Calculated properties

With binary-encounter-Bethe (BEB) theory on G0W0 levels//ωB97X-D3(BJ), we obtain for gaseous i-C3F7I (name: heptafluoro-2-iodopropane) (remark: not checked against measurements) a total cross section for ionization by electron impact at 100 eV of 16.7 Å², a total cross section for ionization by electron impact at 200 eV of 14.7 Å², a total cross section for ionization by electron impact at 500 eV of 9.51 Å² and a total cross section for ionization by electron impact at 1000 eV of 6.01 Å².
With binary-encounter-Bethe (BEB) theory on G0W0 levels//ωB97X-D3(BJ), we obtain for gaseous GaCl2(OSiH3) (name: dichloro(siloxo)gallium) (remark: not checked against measurements) a total cross section for ionization by electron impact at 100 eV of 14.1 Å², a total cross section for ionization by electron impact at 200 eV of 11.4 Å², a total cross section for ionization by electron impact at 500 eV of 6.91 Å² and a total cross section for ionization by electron impact at 1000 eV of 4.29 Å².
With binary-encounter-Bethe (BEB) theory on G0W0 levels//ωB97X-D3(BJ), we obtain for gaseous Ti(CF3)(OMe)3 (name: trimethoxo(trifluoromethyl)titanium) (remark: not checked against measurements) a total cross section for ionization by electron impact at 100 eV of 23.0 Å², a total cross section for ionization by electron impact at 200 eV of 19.7 Å², a total cross section for ionization by electron impact at 500 eV of 12.3 Å² and a total cross section for ionization by electron impact at 1000 eV of 7.65 Å².
Calculations on gaseous Hf(O)H2 (name: dihydridooxohafnium) with binary-encounter-Bethe (BEB) theory on G0W0 levels//ωB97X-D3(BJ) (remark: not checked against measurements) yield a total cross section for ionization by electron impact at 100 eV of 7.39 Å², a total cross section for ionization by electron impact at 200 eV of 5.89 Å², a total cross section for ionization by electron impact at 500 eV of 3.49 Å² and a total cross section for ionization by electron impact at 1000 eV of 2.12 Å².